With r²SCAN, we obtain for monoclinic Sr3Pd2Ag4 in C2/m a number of electrons in occupied 4d states per Pd atom of 9.7, a barycentre of the filled part of the Pd 4d band referenced to the Fermi energy of -2.22 eV, a number of electrons in occupied 4d states per Ag atom of 9.9 and a barycentre of the filled part of the Ag 4d band referenced to the Fermi energy of -4.83 eV.

Calculations on orthorhombic CaPtSb in Pnma with r²SCAN yield a number of electrons in occupied 5d states per Pt atom of 9.2, a barycentre of the filled part of the Pt 5d band referenced to the Fermi energy of -3.37 eV, a number of electrons in occupied 5s states per Sb atom of 1.7, a barycentre of the filled part of the Sb 5s band referenced to the Fermi energy of -10.03 eV, a number of electrons in occupied 5p states per Sb atom of 4.0 and a barycentre of the filled part of the Sb 5p band referenced to the Fermi energy of -3.50 eV.

With r2SCAN+U, we obtain for YbCrTeO6 in P-31c a number of electrons in occupied 5s states per Te atom of 0.7, a centre of gravity of the occupied Te 5s states with respect to the top of the valence band of -9.98 eV, a number of electrons in occupied 5p states per Te atom of 1.2, a centre of gravity of the occupied Te 5p states with respect to the top of the valence band of -6.17 eV, a number of electrons in occupied 2p states per O atom of 5.0 and a centre of gravity of the occupied O 2p states with respect to the top of the valence band of -3.26 eV.

Calculations on PdAuZn4 in C2/m with r²SCAN yield a number of electrons in occupied 4d states per Pd atom of 9.6, a barycentre of the filled part of the Pd 4d band referenced to the Fermi energy of -3.21 eV, a number of electrons in occupied 5d states per Au atom of 9.8, a barycentre of the filled part of the Au 5d band referenced to the Fermi energy of -5.15 eV, a number of electrons in occupied 3d states per Zn atom of 10 and a barycentre of the filled part of the Zn 3d band referenced to the Fermi energy of -7.56 eV.

Calculations on AgBOF2 in P21/c with r²SCAN yield a number of electrons in occupied 4d states per Ag atom of 10, a centre of gravity of the occupied Ag 4d states with respect to the top of the valence band of -1.05 eV, a number of electrons in occupied 2p states per B atom of 0.9, a centre of gravity of the occupied B 2p states with respect to the top of the valence band of -6.79 eV, a number of electrons in occupied 2p states per O atom of 5.0 and a centre of gravity of the occupied O 2p states with respect to the top of the valence band of -4.08 eV.

With r²SCAN, we obtain for cubic CaCu6O8 in Fm-3m a number of electrons in occupied 3d states per Cu atom of 9.2, a barycentre of the filled part of the Cu 3d band referenced to the Fermi energy of -3.28 eV, a number of electrons in occupied 2p states per O atom of 5.1 and a barycentre of the filled part of the O 2p band referenced to the Fermi energy of -3.93 eV.

With r²SCAN, we obtain for rhombohedral Hf2Fe3Co in R-3m a number of electrons in occupied 5d states per Hf atom of 3.2, a barycentre of the filled part of the Hf 5d band referenced to the Fermi energy of -2.61 eV, a number of electrons in occupied 3d states per Fe atom of 6.7, a barycentre of the filled part of the Fe 3d band referenced to the Fermi energy of -2.77 eV, a number of electrons in occupied 3d states per Co atom of 7.7 and a barycentre of the filled part of the Co 3d band referenced to the Fermi energy of -2.78 eV.

Calculations on Pd7SnSe2 in I4/mmm with r²SCAN yield a number of electrons in occupied 4d states per Pd atom of 9.3, a barycentre of the filled part of the Pd 4d band referenced to the Fermi energy of -2.97 eV, a number of electrons in occupied 5s states per Sn atom of 1.4, a barycentre of the filled part of the Sn 5s band referenced to the Fermi energy of -8.25 eV, a number of electrons in occupied 5p states per Sn atom of 2.5 and a barycentre of the filled part of the Sn 5p band referenced to the Fermi energy of -4.32 eV.

Calculations on triclinic CH5SeSBr3 in P1 with r2SCAN+rVV10 yield a number of electrons in occupied 4p states per Br atom of 5.3 and a centre of gravity of the occupied Br 4p states with respect to the top of the valence band of -2.47 eV.

With r²SCAN, we obtain for Y2FeIrSi2 in P-4m2 a number of electrons in occupied 3p states per Si atom of 3.0 and a barycentre of the filled part of the Si 3p band referenced to the Fermi energy of -3.44 eV.

With r²SCAN, we obtain for ScRhPdBi in F-43m a number of electrons in occupied 3d states per Sc atom of 1.7, a barycentre of the filled part of the Sc 3d band referenced to the Fermi energy of -2.57 eV, a number of electrons in occupied 4d states per Rh atom of 8.6, a barycentre of the filled part of the Rh 4d band referenced to the Fermi energy of -2.22 eV, a number of electrons in occupied 4d states per Pd atom of 9.4 and a barycentre of the filled part of the Pd 4d band referenced to the Fermi energy of -3.42 eV.

With r²SCAN, we obtain for orthorhombic Bi2CrO6 in Aea2 a number of electrons in occupied 6s states per Bi atom of 1.8, a centre of gravity of the occupied Bi 6s states with respect to the top of the valence band of -8.13 eV, a number of electrons in occupied 6p states per Bi atom of 1.2, a centre of gravity of the occupied Bi 6p states with respect to the top of the valence band of -3.67 eV, a number of electrons in occupied 3d states per Cr atom of 3.9 and a centre of gravity of the occupied Cr 3d states with respect to the top of the valence band of -4.32 eV.

Calculations on triclinic C17H18BrO2P in P-1 with r2SCAN+rVV10 yield a number of electrons in occupied 2p states per O atom of 4.9, a centre of gravity of the occupied O 2p states with respect to the top of the valence band of -2.50 eV, a number of electrons in occupied 4p states per Br atom of 5.0 and a centre of gravity of the occupied Br 4p states with respect to the top of the valence band of -1.96 eV.

Calculations on rhombohedral FrICl2 in R-3m with r2SCAN+rVV10 yield a number of electrons in occupied 5p states per I atom of 4.8, a centre of gravity of the occupied I 5p states with respect to the top of the valence band of -1.76 eV, a number of electrons in occupied 3p states per Cl atom of 5.5 and a centre of gravity of the occupied Cl 3p states with respect to the top of the valence band of -2.13 eV.

Calculations on Mg4InSn in P4/mmm with r²SCAN yield a number of electrons in occupied 5p states per Sn atom of 4.5 and a barycentre of the filled part of the Sn 5p band referenced to the Fermi energy of -2.22 eV.

With r²SCAN, we obtain for orthorhombic Sr2Ga3Ge in Pmm2 a number of electrons in occupied 4s states per Ga atom of 1.1, a barycentre of the filled part of the Ga 4s band referenced to the Fermi energy of -6.94 eV, a number of electrons in occupied 4p states per Ga atom of 2.6, a barycentre of the filled part of the Ga 4p band referenced to the Fermi energy of -2.60 eV, a number of electrons in occupied 4s states per Ge atom of 1.3 and a barycentre of the filled part of the Ge 4s band referenced to the Fermi energy of -8.99 eV.

With r²SCAN, we obtain for Sr2AgZn4Ga3 in P-4m2 a number of electrons in occupied 4p states per Ga atom of 3.3 and a barycentre of the filled part of the Ga 4p band referenced to the Fermi energy of -2.24 eV.

Calculations on monoclinic Ba2Sr8Zn in C2/m with r²SCAN yield a number of electrons in occupied 5p states per Ba atom of 6.0, a barycentre of the filled part of the Ba 5p band referenced to the Fermi energy of -14.67 eV, a number of electrons in occupied 3d states per Zn atom of 10 and a barycentre of the filled part of the Zn 3d band referenced to the Fermi energy of -7.26 eV.

Calculations on tetragonal Rb2TcBr5Cl in I4mm with r2SCAN+rVV10 yield a number of electrons in occupied 3p states per Cl atom of 5.5 and a centre of gravity of the occupied Cl 3p states with respect to the top of the valence band of -2.16 eV.

With r²SCAN, we obtain for tetragonal Zr2InGa2 in P4/mbm a number of electrons in occupied 4s states per Ga atom of 1.0, a barycentre of the filled part of the Ga 4s band referenced to the Fermi energy of -7.42 eV, a number of electrons in occupied 4p states per Ga atom of 2.4 and a barycentre of the filled part of the Ga 4p band referenced to the Fermi energy of -3.31 eV.

Calculations on tetragonal Zr4RhBi2 in I4/mcm with r²SCAN yield a number of electrons in occupied 6p states per Bi atom of 3.7 and a barycentre of the filled part of the Bi 6p band referenced to the Fermi energy of -2.81 eV.

With r²SCAN, we obtain for orthorhombic AgGaS2 in Pmn2_1 a number of electrons in occupied 4d states per Ag atom of 9.8, a centre of gravity of the occupied Ag 4d states with respect to the top of the valence band of -3.61 eV, a number of electrons in occupied 4s states per Ga atom of 1.0, a centre of gravity of the occupied Ga 4s states with respect to the top of the valence band of -8.94 eV, a number of electrons in occupied 4p states per Ga atom of 1.7 and a number of electrons in occupied 3p states per S atom of 4.7.

With r2SCAN+rVV10, we obtain for monoclinic Fr2CuI4 in P2_1/m a number of electrons in occupied 3d states per Cu atom of 9.7, a centre of gravity of the occupied Cu 3d states with respect to the top of the valence band of -1.81 eV, a number of electrons in occupied 5p states per I atom of 5.5 and a centre of gravity of the occupied I 5p states with respect to the top of the valence band of -1.58 eV.

With r²SCAN, we obtain for tetragonal LaIrAuGe2 in P4/nmm a number of electrons in occupied 5d states per La atom of 2.1, a barycentre of the filled part of the La 5d band referenced to the Fermi energy of -2.70 eV, a number of electrons in occupied 4f states per La atom of 0.2, a barycentre of the filled part of the La 4f band referenced to the Fermi energy of -1.94 eV, a number of electrons in occupied 5d states per Ir atom of 8.1 and a barycentre of the filled part of the Ir 5d band referenced to the Fermi energy of -2.89 eV.

Calculations on tetragonal KAc4F13 in I-4 with r²SCAN yield a number of electrons in occupied 2p states per F atom of 5.6 and a centre of gravity of the occupied F 2p states with respect to the top of the valence band of -1.26 eV.

With r²SCAN, we obtain for tetragonal NdOCl in P4/nmm a number of electrons in occupied 5d states per Nd atom of 1.2, a centre of gravity of the occupied Nd 5d states with respect to the top of the valence band of -1.97 eV, a number of electrons in occupied 2p states per O atom of 4.8, a centre of gravity of the occupied O 2p states with respect to the top of the valence band of -1.14 eV, a number of electrons in occupied 3p states per Cl atom of 5.5 and a centre of gravity of the occupied Cl 3p states with respect to the top of the valence band of -1.97 eV.

With r²SCAN, we obtain for monoclinic MgPt2Sn2 in C2/m a number of electrons in occupied 5d states per Pt atom of 9.2, a barycentre of the filled part of the Pt 5d band referenced to the Fermi energy of -3.45 eV, a number of electrons in occupied 5s states per Sn atom of 1.5, a barycentre of the filled part of the Sn 5s band referenced to the Fermi energy of -7.91 eV, a number of electrons in occupied 5p states per Sn atom of 2.9 and a barycentre of the filled part of the Sn 5p band referenced to the Fermi energy of -3.62 eV.

With r²SCAN, we obtain for Ti5FeSb3 in P63/mcm a number of electrons in occupied 3d states per Ti atom of 3.1, a barycentre of the filled part of the Ti 3d band referenced to the Fermi energy of -1.70 eV, a number of electrons in occupied 3d states per Fe atom of 6.7, a barycentre of the filled part of the Fe 3d band referenced to the Fermi energy of -2.50 eV, a number of electrons in occupied 5s states per Sb atom of 1.5 and a barycentre of the filled part of the Sb 5s band referenced to the Fermi energy of -10.55 eV.

Calculations on BaAu2GaSn in P4/nmm with r²SCAN yield a number of electrons in occupied 4p states per Ga atom of 2.4, a barycentre of the filled part of the Ga 4p band referenced to the Fermi energy of -2.83 eV, a number of electrons in occupied 5s states per Sn atom of 1.7, a barycentre of the filled part of the Sn 5s band referenced to the Fermi energy of -7.29 eV, a number of electrons in occupied 5p states per Sn atom of 3.2 and a barycentre of the filled part of the Sn 5p band referenced to the Fermi energy of -2.70 eV.

Calculations on tetragonal La2Rh4SnGe3 in P-4m2 with r²SCAN yield a number of electrons in occupied 4p states per Ge atom of 2.7 and a barycentre of the filled part of the Ge 4p band referenced to the Fermi energy of -3.40 eV.

Calculations on rhombohedral Cs2TlInI6 in R-3 with r2SCAN+rVV10 yield a number of electrons in occupied 5p states per Cs atom of 6.0, a centre of gravity of the occupied Cs 5p states with respect to the top of the valence band of -7.70 eV, a number of electrons in occupied 6s states per Tl atom of 1.9, a centre of gravity of the occupied Tl 6s states with respect to the top of the valence band of -4.08 eV, a number of electrons in occupied 6p states per Tl atom of 1.1 and a number of electrons in occupied 5s states per In atom of 1.1.

With r²SCAN, we obtain for rhombohedral ScMg8Pd6 in R-3 a number of electrons in occupied 3d states per Sc atom of 1.8, a barycentre of the filled part of the Sc 3d band referenced to the Fermi energy of -2.48 eV, a number of electrons in occupied 4d states per Pd atom of 9.6 and a barycentre of the filled part of the Pd 4d band referenced to the Fermi energy of -3.28 eV.